compound  system  theory  on-site force constant of Pt (in any direction) [eV/Å²]
zinc-blende CSi  Pt_C, charge +2  r²SCAN  23.7